Calculated properties

| crystal | space group | method | result |
|---|---|---|---|
| LuAuGe | P6_3mc | r²SCAN | net magnetization 0.00 μB/atom |
| Mg3RhIn | Cmcm | r²SCAN | mass density 4.95 g/cc; energy above the lowest-energy combination of other phases -35 meV/atom; cohesive energy 2.97 eV per atom; electronic DOS g(E_F) 0.32 per eV per atom |
| TaNb6In | Pm-3 | r²SCAN | cell volume per atom 18.5 A^3/atom |
| ThCo3Si2 | P6/mmm | r²SCAN | mass density 9.12 g/cc; energy above the lowest-energy combination of other phases 78 meV/atom; cohesive energy 5.45 eV per atom; electronic DOS g(E_F) 0.44 per eV per atom |
| WBe12 | I4/mmm | r²SCAN | formation energy per atom -0.10 eV per atom |
| Li2Ta4O11 | R-3c | HSE | computed electronic band gap 5.04 eV |
| ZnAl2SnN4 | I-42m | r²SCAN | shear modulus G 96 GPa; elastic modulus (E) 245 GPa |
| Sn6SiO8 | F-43m | r2SCAN+rVV10 | B_0 46 GPa |